DFT results

a-SbSeS (atomic ratio Sb:Se:S = 38:57:5) / r2SCAN+rVV10 (remark: a learned potential made the glass; this method failed its lab check; its conductivities tend to be low) / AF thermal conductivity at 600 K: 0.182 W/(m K)
a-Si–Al–O–N (27.4 at.% Si, 14.1 at.% Al, 23.4 at.% O and 35.1 at.% N) / r2SCAN+rVV10 (remark: a learned potential made the glass; this method failed its lab check; its conductivities tend to be low) / AF thermal conductivity at 600 K: 1.65 W/(m K)
a-SiC0.435N0.739 (2.736 g/cc) / r2SCAN+rVV10 (remark: a learned potential made the glass; the glass is under strong stress; this method failed its lab check; its conductivities tend to be low) / AF thermal conductivity at 600 K: 1.66 W/(m K)
a-Hf–Zr–Ba–O (20.1 at.% Hf, 11.9 at.% Zr, 2 at.% Ba and 66 at.% O) / r2SCAN+rVV10 (remark: a learned potential made the glass; this method failed its lab check; its conductivities tend to be low) / AF thermal conductivity at 600 K: 0.967 W/(m K)
a-GeTeSe (atomic ratio Ge:Te:Se = 16:22:62) / r2SCAN+rVV10 (remark: a learned potential made the glass; this method failed its lab check; its conductivities tend to be low) / AF thermal conductivity at 600 K: 0.132 W/(m K)
a-SiCN:H (81 at.% Si, 5 at.% C, 7 at.% N and 7 at.% H, 2.258 g/cc) / r2SCAN+rVV10 (remark: a learned potential made the glass; this method failed its lab check; its conductivities tend to be low) / AF thermal conductivity at 600 K: 0.738 W/(m K)
amorphous Ta53Bi47 oxide / r2SCAN+rVV10 (remark: a learned potential made the glass; this method failed its lab check; its conductivities tend to be low) / AF thermal conductivity at 600 K: 0.708 W/(m K)
a-Si–Ti–O (26.7 at.% Si, 6.7 at.% Ti and 66.7 at.% O) / r2SCAN+rVV10 (remark: a learned potential made the glass; the cells have voids; this method failed its lab check; its conductivities tend to be low) / AF thermal conductivity at 600 K: 1.10 W/(m K)